First-principles data

BAs (F-43m) with 6.25% of the B atoms replaced by Si (2.3×10²¹ cm⁻³), neutral dopants arranged periodically, fixed undoped r2SCAN cell, without spin-orbit interaction by LAK on r2SCAN geometries (remark: the same calculation in HSE06 missed its lab check) -> optical effective mass of electrons m*_opt 0.422 m_e, bare free-carrier plasmon energy 2.73 eV